Formula  Symmetry  System  Theory  Volume per atom [A^3/atom]
H6O2ICl  R3m  -1% biaxial strain in the (0001) plane  r2SCAN+rVV10  13.2
Al2As2GaP  P3m1, No. 156  pressure: 2 GPa  GFN1-xTB (tight binding)  21.5
Al2ClITe2  P1, No. 1  -  rVV10  34.5
Nb4CuAl  I422  -  SCAN+rVV10  16.4